formula; case; theory; remark; net charge of the adsorbed species by Bader analysis [e]; adsorption-induced work function shift Δφ [eV]; largest harmonic frequency of the adsorbed species [cm^-1]
NH2 on Rh(111) with 6.0 preadsorbed N atoms per nm²; supercell area of 1.01 nm²; rev-vdW-DF2; the layer has a lower arrangement that the search missed; -0.16; -0.50; 3425